First-principles data

A surface Zn atom (bonded to 4 O; 1.5 Å below the adsorbate-free surface's top heavy atom) beside the adsorbed product of the step O-H* + O-Mg(C5H5)* → (O)2Mg* + CpH (earlier: MgCp2 binds at O-H and loses Cp as CpH) on a-InGaZnO4 (6.9 OH/nm²) (surface concentration Γ = 0.86 nm⁻²) was studied in HSE06 ΔSCF on r²SCAN+rVV10 geometries (remark: its lab check passed, but had no case like this; one small patch, and a learned potential made the glass; the surface is metastable, as it has a lower form; the product may have lower forms), where its core-level Zn 2p3/2 binding-energy shift (relative to the substrate's own line) equals 0.08 eV.